{"formula": "Ni2BC", "sg": "Cc", "xc": "HSE", "remark": "doubtful: it includes the strain energy of another functional's geometry", "configurational energy (Amm2 ordering taken as zero) [meV per atom]": 21.51}